First-principles data

| crystal | symmetry | experimental value | method | theoretical band gap [eV] |
|---|---|---|---|---|
| TiCoB | Pnma | - | r2SCAN | 0.00 |
| cubic elpasolite Cs2KYF6 | - | - | r²SCAN+rVV10 | 7.58 |
| Ba2MgTeO6 | Fm-3m, No. 225 | - | HSE06 | 4.09 |
| MgBe2N2 | P-3m1, No. 164 | - | PBE | 4.07 |
| aluminum selenide (Al2Se3) | Cmc21, No. 36 | Al2Se3 (defect wurtzite, P63mc): band gap 3.1 eV (300 K) | HSE06 | 3.16 |
| LiMg2InTe4 | Cmc21, No. 36 | - | r²SCAN+rVV10 | 1.74 |
| Ba2SnTe3 | Imm2, No. 44 | - | HSE06 | 1.26 |
| Rb2K2O(O2) | Pmmm, No. 47 | - | GW (G0W0@HSE06) | 4.17 |
| AgAl5Se8 | Cm | - | HSEsol | 2.16 |
| Tl2PbCr2O8 | R-3m, No. 166 | - | HSE06 | 2.93 |
| CsLa3O4F2 | P-3m1 | - | HSE06 | 4.60 |
| Li2CoZrO4 | I-4m2 | - | r²SCAN+U | 2.64 |